Simulation summary

crystal	space group	system	method	remark	result
YSc4Pd5	P4/mmm	(110) surface, 4.7 Å film	GGA-PBEsol	-	work function Φ 3.34 eV
MgSc3Pt2	Pmc21	neutral Pt-on-Mg antisite (PtMg), 24-atom cell, from the pure elements	PET-OMAD-S (machine-learned potential)	-	formation energy -0.55 eV
MgCd3Hg4Te8	Pmm2	neutral interstitial F atom (F_i), 32-atom cell, from the pure elements	GGA-PBEsol	-	formation energy -1.73 eV
CuInHf2O6	R3	neutral In-on-Hf antisite (InHf) (site 1 of 2), 40-atom cell, from the pure elements	BEEF-vdW	doubtful: it includes the strain energy of another functional's geometry	formation energy 5.92 eV
CuMoO4-III	-	-	PBE0	not the ground state	calculated largest spacing between adjacent energy levels near the Fermi level 3.480 eV; calculated E_LUMO − E_HOMO 3.480 eV; maximum atom-resolved spin moment 0.771 μ_B
MnNiS4	C2/m	-	rev-vdW-DF2	-	average bond length from S to its 3 closest atoms 2.291 Å
3R-LiTiS2	R-3m	neutral Ti vacancy (VTi), 52-atom cell, from the pure elements	HSE	doubtful: it includes the strain energy of another functional's geometry	formation energy 2.37 eV
LaPtPdAl2	P4/nmm	-	r²SCAN	-	N(E) within ~0.2 eV of EF 0.676 states/eV per atom
SrCa2Cu2	P4/mbm	Hf substituting for Sr, 1 in 6	rev-vdW-DF2	-	N(E) within ~0.4 eV of EF 0.713 states/eV per atom
TlCu3S2	C2/m	(110) surface, 10.9 Å film	HSE	-	calculated lowest direct bandgap 1.533 eV
Cd4SSeTe2	I-42m	-	GGA-PBEsol	-	calculated largest spacing between adjacent energy levels near the Fermi level 0.434 eV; calculated E_LUMO − E_HOMO 0.434 eV
Li2CrO2F	P-3m1	Zn-for-Li substitution (ZnLi), 1 in 8	HSE	not the ground state	calculated largest spacing between adjacent energy levels near the Fermi level 3.601 eV; calculated E_LUMO − E_HOMO 0.000 eV; total magnetic moment per cell 11 μ_B; maximum atom-resolved spin moment 2.671 μ_B
tetragonal AgInS2	-	Ga-for-In substitution (GaIn), 1 in 10	r²SCAN	-	a-axis lattice constant 5.880 Å; c lattice constant 11.24 Å; average nearest-neighbor distance at the 4-coordinate dopant site 2.297 Å; ΔV/V (per-atom volumes) -1.348 %
Ca6NiAs2 (10-10)	P-62m	20.4 Å film	r²SCAN+rVV10	-	work function Φ 2.52 eV
Sn3GeS4Se4	Pm	-	PET-OMat-S+D3(BJ) (machine-learned potential)	-	Hill-averaged shear modulus GH 17.15 GPa; Young's modulus (Voigt–Reuss–Hill average) 43.98 GPa; Hill-averaged Poisson ratio 0.282
HBiSe2O6	Cmc21	-	r²SCAN+D3(BJ)	doubtful: this method may have relaxed the cell to another structure than the given one	calculated E_gap 4.21 eV
NpSeO5	P21/m	ultrathin sheet, 2 layers	r²SCAN+D3(BJ)	doubtful	calculated E_gap 0.90 eV
Pb3S2I2	-	(110) surface slab, about 12 Å thick (on the ordered crystal's own axes), with Ge for the outermost Pb	HSE	-	ionisation energy 6.12 eV
Mg2Co2Ge	C2/m	Zn-for-Ge substitution (ZnGe), 1 in 6	r²SCAN	doubtful: the cell isn't fully relaxed	substitution energy E_sub 0.54 eV
CoNiGe4	Fmmm	Al-for-Ge substitution (AlGe), 1 in 16	BEEF-vdW	-	N(E) within ~0.4 eV of EF 0.393 states/eV per atom
Ti4MoWP4	P4/m	-	DFT-LDA	-	formation energy -1.05 eV atom⁻¹
Rh3CuGa4	I4/mmm	(100) surface, 4.0 Å film	GGA-PBEsol	-	work function Φ 4.71 eV
Sr2Y2Au2Se3S3	Pm	-	HSE	-	density ρ 5.949 g/cm³; mean NN distance 2.722 Å; a-axis lattice constant 8.415 Å; cell parameter along the b axis 4.077 Å; c lattice constant 9.076 Å; angle between the a and c axes of the conventional cell 104.5 °
CuMnZrS4	Imma	N-for-S substitution (NS) (next to 1 Cu, 1 Mn and 2 Zr), 1 in 16	GGA-PBEsol	-	substitution energy E_sub 0.58 eV